Formula  Symmetry  Case  Method  Remark  Result
Zr<sub>2</sub>Ti<sub>2</sub>GeSi  P4mm, tetragonal  under biaxial strain of +1% in the (001) plane  HISS  -  density of states within about 0.2 eV of the Fermi level 0.567 states/eV per atom; energy relative to the unstrained cell 2.249 meV/atom; mean in-plane stress, positive in tension 2.490 GPa
MgBeGe2As4  I-4  -  PBEsol  -  hole mass (harmonic mean over directions) 0.157 m_e; shear modulus (Hill average) 34.45 GPa; Young's modulus (Hill average) 87.88 GPa; elastic constant C11 95.02 GPa; elastic constant C12 49.29 GPa
Ca2MgO3  Immm  -  PET-MAD-S 1.6 (machine-learned potential)  -  volume 12.3 Å³ per atom
Rb2LiBi  Cmcm  +2% biaxial strain in the (001) plane  vdW-DF-C09  -  volume 40.8 Å³ per atom
Li<sub>6</sub>S<sub>2</sub>Se  I4/mmm, tetragonal  under biaxial strain of +1.5% in the (001) plane  r2SCAN  -  lowest optical phonon at the zone centre (negative if imaginary) 119.9 cm⁻¹; mean electronic relative permittivity 3.743; long-wavelength refractive index (mean over directions) 1.935; birefringence (extraordinary less ordinary index) -0.005
CaSn<sub>2</sub>S<sub>3</sub>  I4/mmm, tetragonal  -  PET-OMAD-S (machine-learned potential)  without LO-TO splitting  highest zone-center phonon frequency 224 cm⁻¹
BaMg<sub>2</sub>Sb<sub>2</sub>  I4/mmm, tetragonal  -  PBEsol  without LO-TO splitting  highest zone-center phonon frequency 260 cm⁻¹
ScRh<sub>3</sub>B<sub>2</sub>  P6/mmm, hexagonal  -  HISS  -  volume 12.3 Å³ per atom